DFT results

| Compound | Space group | Functional | Vacuum work function [eV] |
|---|---|---|---|
| (1 0 -1) MnAu3Al surface | P21/m | r²SCAN | 4.5 |
| (10-14) Sc2BiSe surface | R-3m | r²SCAN | 3.5 |